Computed values

Formula, Symmetry, Theory, Result
orthorhombic Ga2Al3As5, Imm2, SevenNet-l3i5 (machine-learned potential), volume 24 Å³/atom
monoclinic In4PSb3, Cm, DFT-PBEsol, average distance from In to its 4 nearest neighbors 2.757 Å